DFT results

Formula  Symmetry  Case  Method  Result
hafnium (Hf)  P6₃/mmc  cadmium diffusing by the vacancy mechanism, on the Hf sublattice, in a pair with one Hf vacancy  r²SCAN  transition-state cadmium magnetic moment 0 μ_B; V_rel (saddle point) -7.4 Å3; nearest cadmium-hafnium distance at the transition state 2.89 Å
Zr  P63/mmc  Cd migration by the vacancy mechanism, on Zr's site, paired with a vacancy of Zr  r²SCAN  μ(Cd) in the lowest-energy state 0 μ_B; relaxation volume in the lowest-energy state -13.5 Å3; shortest Cd–Zr interatomic distance in the most stable configuration 3.14 Å